Computed values

According to HSE06, a 2D form of S₂Zr (two monolayers stacked with a 180° twist, sulfur above sulfur) has an ionization potential of 7.04 eV.
According to rev-vdW-DF2, a 2D form of Cl₂Pb has an ionization potential of 7.53 eV.
At the optB88-vdW level, a 2D form of InS (double layer, 180° relative rotation, S facing a hollow of the other layer) shows an ionization potential of 6.39 eV.
At the PBE+D3(BJ) level, a 2D form of MoSe₂ (parallel-stacked bilayer, Se on top of Mo) (remark: doubtful) shows an ionization potential of 5.05 eV.
At the optB86b-vdW level, a 2D form of InTe (bilayer, parallel stacking, Te above a hollow site) (remark: doubtful) shows an ionization potential of 5.14 eV.
According to r2SCAN+D3(BJ), a 2D form of S₂Sn (two monolayers stacked with a 180° twist, sulfur above sulfur) has an ionization potential of 7.08 eV.
At the r2SCAN+D3(BJ) level, a 2D form of GaInS₂ (bilayer, parallel stacking, S above a hollow site) (remark: doubtful) shows an ionization potential of 6.64 eV.
At the HSEsol level, a 2D form of MoSTe (double layer, 180° relative rotation, S facing a hollow of the other layer) (remark: doubtful) shows an ionization potential of 3.70 eV.